Computed values

compound & theory & remark & result \\
\hline
one W atom on free-standing monolayer h-BN with a four-atom hole (one N and its three neighbours) & RPBE on r2SCAN+rVV10 geometries & not checked against measurements; leaving the opening costs more & E$_{b}$ for penetration through the sheet, from the landing site 0.01 eV \\
one Ca atom on free-standing graphene with a single C vacancy & HSE06+rVV10 on r2SCAN+rVV10 geometries & not checked against measurements & E$_{b}$ for penetration through the sheet, from the landing site 6.31 eV \\
single Cu atom on unsupported 1H-phase WSe$_{2}$ monolayer with one substitutional O at an upper-face Se site & HSE06+rVV10 on r2SCAN+rVV10 geometries & not checked against measurements & ΔE‡ for downward passage through the sheet, relative to the landing site on the upper face 2.68 eV; through-sheet diffusion barrier from below, starting at the landing site 2.65 eV \\
single Mg atom on free-standing ML 1T-ZrS$_{2}$ with a top-bottom S vacancy pair at the shortest possible separation & rev-vdW-DF2 on r2SCAN+rVV10 geometries & not checked against measurements; the empty opening is metastable & E$_{b}$ for penetration through the sheet, from the landing site 1.39 eV \\